First-principles data

Formula	Symmetry	System	Theory	Remark	Result
AlCl2F adsorbed on Al/Rh-terminated RhAl(110)	-	-	detailed balance with unit sticking on RPBE//rev-vdW-DF2	the same calculation in rev-vdW-DF2 missed its lab check on binding energies; some starts fell apart, so it may be short-lived	log10(k_d/s⁻¹) for desorption at 200 °C 5.6; log10(k_d/s⁻¹) for desorption at 300 °C 7.6; log10(k_d/s⁻¹) for desorption at 400 °C 8.9
alpha-Ti	No. 194	Ti-vacancy-assisted migration of Ti-site Zr, path: the lowest for long-range travel	GGA-PBEsol	a rival form or path lies close; it may have changed its form; this method missed its lab check	activation energy for migration in the most favorable orientation, uniaxially stressed along [100] to -1% strain 0.600 eV